Calculated properties

r²SCAN gives triclinic Nb₃Cr₂In [P1̄] a ΔE_f of 0.07 eV per atom.

HSE06 with spin-orbit coupling gives orthorhombic Rb₆Hg₃PbSn₂ [Cmcm] an E_g,dir − E_g (HSE06+SOC) of 0.06 eV, a HSE06 band gap reduction due to spin-orbit coupling of -0.40 eV and an E_g (HSE06, no SOC) of 0.00 eV.

r²SCAN gives tetragonal HfPdAuAl [P4₂/mmc] (ISPIN = 1) a modulus of rigidity of 16.9 GPa and an elastic modulus of 49.1 GPa.

r²SCAN+U predicts that rhombohedral Cu₂MnSn₃O₈ [R3̄m] has an average volume per atom of 12.7 Å³/atom.